Calculated properties

According to DFT (PBEsol), monoclinic MoPAs in No. 12 has a density of states within about 0.4 eV of the Fermi level of 0.304 states/eV per atom. According to hybrid DFT (HSE06), Al substituting for Pt in L12 CrPt3 in No. 221 (1/24 substitution) has a density of states within about 0.4 eV of the Fermi level of 0.541 states/eV per atom, a spin polarisation near the Fermi level of 26.44 % and a largest spin moment on one atom of 3.414 μB. According to SCAN, hexagonal vanadium digermanide in No. 180 has a density of states within about 0.4 eV of the Fermi level of 0.506 states/eV per atom. At the rVV10 level, triclinic Nb3Te2Se4 in No. 1 shows a density of states within about 0.4 eV of the Fermi level of 0.791 states/eV per atom and an energy of mixing from NbSe2 and NbTe2 in the R3m structure of 6.096 meV/atom. According to hybrid DFT (HSE06), a neutral Ba vacancy defect (next to 11 Ba and 1 La) in tetragonal Ba8La in No. 139 (cell size N_atoms = 27) has a density of states within about 0.4 eV of the Fermi level of 1.536 states/eV per atom. At the DFT (r2SCAN) level, tetragonal Hf4CoAg in No. 123 shows a density of states within about 0.4 eV of the Fermi level of 0.631 states/eV per atom, a spin polarisation near the Fermi level of -3.45 % and a largest spin moment on one atom of 1.406 μB. According to r²SCAN+D3(BJ), tetragonal Pd5SnSe2 in No. 139 has a density of states within about 0.4 eV of the Fermi level of 0.434 states/eV per atom. According to SCAN, hexagonal Zr6IrBi2 in No. 189 has a density of states within about 0.4 eV of the Fermi level of 0.783 states/eV per atom.